Computed values

crystal & space group & system & method & remark & change in volume per atom [%] \\
\hline
Na$_{2}$RbSe$_{4}$Ta & I$\bar{4}$2m & Br replacing Se, substituted fraction x = 1/16 & DFT-PBEsol & doubtful: the cells may differ in a second way, such as a distortion that only some of them made, so their differences needn't come from the stated change & -1.766 \\
rock-salt PbS & - & Sn replacing Pb, 12.5% Sn substitution & DFT-HSE06 & doubtful & -0.917 \\